rVV10 run on ordered Al0.25Ga0.75GeSe (space group No. 6) finished: computed band-gap energy = 0.00 eV
HSE12s run on strontium diphosphate (space group No. 12), (110) surface plane, 17.0 Å thick film finished: computed band-gap energy = 5.92 eV
HISS+SOC run on Ba2Se3 (space group No. 109) finished: computed band-gap energy = 1.95 eV
rVV10 run on In2Al2Mo2Sc (space group No. 44) finished: computed band-gap energy = 0.00 eV
optB88-vdW run on HfZr2TiN4 (space group P4mm) finished: computed band-gap energy = 0.00 eV
hybrid DFT (HSE06) run on SrRhZnIn (space group R3m), (11-20) surface, 6.6 Å film finished: computed band-gap energy = 0.00 eV
DFT (r2SCAN) run on Li2KAsBr6 (space group No. 148), (11-20) surface plane, 13.4 Å thick film finished: computed band-gap energy = 2.96 eV
GAM run on Ga3PdSc4 (space group No. 123), (110) surface plane, 11.7 Å thick film finished: computed band-gap energy = 0.00 eV